Simulation summary

Within SevenNet-l3i5 (machine-learned potential), orthorhombic ordered TaGe$_{0.25}$Si$_{1.75}$ in Pmm2, orthorhombic is found to have an atomic volume of 14.7 Å^3/atom.

triclinic ZnMgSeS in P1, triclinic was studied in hybrid DFT (HSE06), where its atomic volume equals 22.4 Å^3/atom.

orthorhombic Ag$_{2}$Sr$_{2}$AsPO$_{8}$ in Amm2, orthorhombic was studied in DFT (PBEsol), where its electron effective mass m* equals 0.39 m₀.

Within PBEsol+DMFT, BaMn2NAs in I4mm is found to have a max. long-lived d moment (PM state) of 1.578 μ_B, a max. instantaneous d moment of 2.463 μ_B and a quasiparticle mass enhancement of 3.717.